Computed values

Q: What does r²SCAN+D3(BJ) give for ScBrI2 (space group #12) (at 6 GPa)?
A: The lowest optical phonon at the zone centre (negative if imaginary) is 49.39 cm⁻¹.

Q: What does Stillinger-Weber (force field) give for Hg5Se4Te (space group #160)?
A: The lowest optical phonon at the zone centre (negative if imaginary) is 24.30 cm⁻¹.

Q: What does DFT (PBEsol) give for Sn5SSeTe3 (space group #8)?
A: The lowest optical phonon at the zone centre (negative if imaginary) is 25.32 cm⁻¹.

Q: What does DFT (r2SCAN) give for In3Al2As3Bi2 (space group R3m)?
A: The lowest optical phonon at the zone centre (negative if imaginary) is 21.72 cm⁻¹.

Q: What does DFT (r2SCAN) give for InGaAl2N4 (space group #111) (at 10 GPa)?
A: The lowest optical phonon at the zone centre (negative if imaginary) is 160.8 cm⁻¹, the mean lattice thermal conductivity at 300 K is 113.0 W/(m K), the lattice thermal conductivity across the c axis at 300 K is 122.5 W/(m K), the lattice thermal conductivity along the c axis at 300 K is 93.91 W/(m K) and the mean lattice thermal conductivity at 300 K with a single isotope of each element is 116.3 W/(m K).

Task: estimate the DFT (PBEsol) result for TaWMoAs3 (space group #146) (on the lattice of TaWMoP3).
Answer: lowest optical phonon at the zone centre (negative if imaginary) 135.2 cm⁻¹

Task: estimate the SOGGA result for Zn2Hg4Se5Te (space group #156) (+3% biaxial strain in the (10-10) plane).
Answer: lowest optical phonon at the zone centre (negative if imaginary) 17.09 cm⁻¹

Task: estimate the rVV10 result for P (phosphorus) (space group #166) (at 4 GPa).
Answer: lowest optical phonon at the zone centre (negative if imaginary) 51.28 cm⁻¹

Q: What does HSE06+D3 give for Sr2TeI2 (space group #164) (+1% biaxial strain in the (0001) plane)?
A: The lowest optical phonon at the zone centre (negative if imaginary) is 42.23 cm⁻¹.

Q: What does MACE-MPA-0 (machine-learned potential) give for ZnPSe (space group #31)?
A: The lowest optical phonon at the zone centre (negative if imaginary) is 51.90 cm⁻¹.

Q: What does DFT (PBEsol) give for MgCN2 (magnesium cyanamide) (space group #166) (at 4 GPa)?
A: The lowest optical phonon at the zone centre (negative if imaginary) is 271.6 cm⁻¹.

Q: What does r²SCAN+D3(BJ) give for BiAlSb2S6 (space group #160)?
A: The lowest optical phonon at the zone centre (negative if imaginary) is 19.05 cm⁻¹.